Simulation summary

ScZn2Al2 (I4/mmm, no. 139) / DFT-r2SCAN / field gradient Vzz (Sc): 2.04 ×10²¹ V/m² / field gradient's asymmetry (Sc): 0.00 / quadrupole coupling size (Sc): 10.8 MHz / highest NQR line (Sc): 2.32 MHz / field gradient Vzz (Zn): -2.38 ×10²¹ V/m² / field gradient's asymmetry (Zn): 0.00
CdZnMnTe3 (Imm2, no. 44) / DFT-HSE06 / calculated band gap: 2.29 eV
AuAs2Te (P2/m) / DFT-r2SCAN / volume: 22.6 Å³/atom
Fe5Al3 (Cmmm, no. 65) / DFT-r2SCAN / magnetisation: 1.39 T / spin polarisation at Fermi level: -48 %
Li3LaI6 (C2) / DFT-HSE06 / calculated least direct gap: 4.12 eV / calculated band gap with spin-orbit coupling: 3.70 eV / calculated least direct gap with spin-orbit coupling: 3.96 eV
K3NaIn2Br6 (C2/m) / r²SCAN+rVV10 shifted to the HSE06 gap / refractive index at long wavelengths: 1.87 / electronic permittivity: 3.49 / refractive index at 589 nm: 1.94 / birefringence at long wavelengths: 0.014 / birefringence at 589 nm: 0.011 / Abbe number: 17
Li2CuP4O12 (P-1, no. 2) / DFT-r2SCAN / mean electron effective mass: 34.00 m_e
La8RuPd2C (P2/m, no. 10) / DFT-r2SCAN / states at the Fermi level: 0.90 per eV per atom
Mn2(PO4)(P2O7) (P-1, no. 2) / DFT-HSE06 / calculated band gap: 1.82 eV
ScZrPd2 (Fm-3m) / DFT-r2SCAN / interband ε2 (0.5 eV): 51 / interband ε2 (0.75 eV): 18 / interband ε2 (1 eV): 13 / interband ε2 (1.25 eV): 16 / interband ε2 (1.5 eV): 16 / interband ε2 (2 eV): 8.0
V3GaC (Cmcm, no. 63) / DFT-r2SCAN / states at the Fermi level: 0.54 per eV per atom
NiZn2 (P4/mmm, no. 123) / DFT-r2SCAN / interband ε2 (0.5 eV): 23 / interband ε2 (0.75 eV): 5.0 / interband ε2 (1 eV): 3.1 / interband ε2 (1.25 eV): 4.6 / interband ε2 (1.5 eV): 9.3 / interband ε2 (2 eV): 9.3
Ni5Ir2Ga (Fmmm, no. 69) / DFT-r2SCAN / formation energy: -0.09 eV/atom
Gd2RhAu (Amm2, no. 38) / DFT-r2SCAN / states at the Fermi level: 0.62 per eV per atom
Na2Pt3In (R-3m, no. 166) / DFT-r2SCAN / states at the Fermi level: 0.37 per eV per atom
ordered Y3GeTe1.5S0.5 (C2/m, no. 12) / r²SCAN+rVV10 / mean Bader charge (Y): 1.72 e / mean Bader charge (Ge): -2.16 e / mean Bader charge (Te): -1.43 e / mean Bader charge (S): -1.67 e
Nb5Ni (Cmmm, no. 65) / DFT-r2SCAN / formation energy: 0.03 eV/atom
In2Cr3F8 (P-1, no. 2) / r²SCAN+U+rVV10 shifted to the HSE06 gap / onset of direct absorption at 1 per μm: 2.80 eV / calculated onset above band gap: 0.10 eV / onset of direct absorption at 10 per μm: 3.44 eV / direct absorption at 589 nm: 0.00 per μm / efficiency of an ideal solar cell 0.5 μm thick by direct absorption: 6.2 %
Ca2Cu2Al (Immm, no. 71) / DFT-r2SCAN / interband ε2 (0.5 eV): 76 / interband ε2 (0.75 eV): 72 / interband ε2 (1 eV): 36 / interband ε2 (1.25 eV): 32 / interband ε2 (1.5 eV): 16 / interband ε2 (2 eV): 9.8
Ra2LuRuO6 (Fm-3m) / DFT-HSE06 / calculated least direct gap: 2.26 eV
Y6AgS5 (C2/m) / DFT-r2SCAN / states at the Fermi level: 0.39 per eV per atom
YNi5Ge2 (Immm, no. 71) / DFT-r2SCAN / electrons per atom (filled shells, Y 4d): 2.2 / band centre from the Fermi level (filled shells, Y 4d): -2.78 eV / electrons per atom (filled shells, Ni 3d): 8.9 / band centre from the Fermi level (filled shells, Ni 3d): -2.07 eV / electrons per atom (filled shells, Ge 4s): 1.4 / band centre from the Fermi level (filled shells, Ge 4s): -9.76 eV
CsLiCeCl5 (C2/c, no. 15) / r²SCAN+U / net magnetic moment: 0.00 μB/atom
MgZr3Pd4 (I4/mmm, no. 139) / DFT-r2SCAN / formation energy: -0.62 eV/atom